[harmonic transition-state theory on rev-vdW-DF2] the reaction CH2N* → HCN* + H* on Ru(10-15) (remark: this method missed its lab check on barriers): log10 of the forward rate constant in s⁻¹ at 200 °C = 11.2, log10 of the forward rate constant in s⁻¹ at 300 °C = 11.5, log10 of the forward rate constant in s⁻¹ at 400 °C = 11.8, lg(k_rev/s⁻¹) at 300 °C, site-normalised, unit coverages = 6.2
[harmonic transition-state theory on optB88-vdW//rev-vdW-DF2] decomposition of surface-bound BH2F to surface-bound BH2 and fluorine adatom on Mo(321) (remark: the same calculation in rev-vdW-DF2 missed its lab check on barriers): log10 of the forward rate constant in s⁻¹ at 200 °C = 10.4, log10 of the forward rate constant in s⁻¹ at 300 °C = 10.8, log10 of the forward rate constant in s⁻¹ at 400 °C = 11.1, lg(k_rev/s⁻¹) at 300 °C, site-normalised, unit coverages = 0.0, log10 γ at 300 °C, γ = reaction probability per gas-surface collision = 0.0